First-principles data

CHGNet 0.3.0 (machine-learned potential) predicts that hcp Cd [P63/mmc] (-1.5% biaxial strain in the (10-10) plane) (remark: without LO-TO splitting) has a highest Γ-point phonon frequency of 48 cm⁻¹.